DFT results

Formula & Symmetry & System & Method & Result \\
\hline
Ga$_{3}$CoSc & #221 & - & PBEsol & density of states within about 0.4 eV of the Fermi level 0.472 states/eV per atom \\
Zr2Si & P31m & - & r2SCAN & density of states within about 0.4 eV of the Fermi level 0.736 states/eV per atom \\
Ba6PtAu2Zn & R3 & neutral Pt interstitial, 30-atom cell & SOGGA & density of states within about 0.4 eV of the Fermi level 0.727 states/eV per atom \\
Ga$_{2}$NiFe$_{4}$ & #166 & neutral vacant Ga site, 28-atom supercell & r2SCAN+rVV10 & density of states within about 0.4 eV of the Fermi level 0.661 states/eV per atom; spin polarisation near the Fermi level -42.01 %; net spin moment of the cell 41.46 μB; largest spin moment on one atom 2.861 μB \\